cubic BN, C replacing N (C$_\text{N}$) by r2SCAN+rVV10, against HSE06's band edges → dopant acceptor level above the valence-band top 1.29 eV, defect's deepest level, from the nearer band edge 1.29 eV
Y$_2$Se$_3$ (space group Pnma, orthorhombic) by r2SCAN+rVV10 → volume 24.3 Å³/atom
MnO$_2$ (space group Pnma, orthorhombic) by HSE06 hybrid DFT → computed least direct gap 2.43 eV; vs experiment: MnO2 (pyrolusite, P42/mnm): band gap = 0.25 eV
In$_8$Bi (space group P$\bar{3}$1m, trigonal), (0001)-oriented surface by r2SCAN+rVV10 → surface energy 0.44 J/m2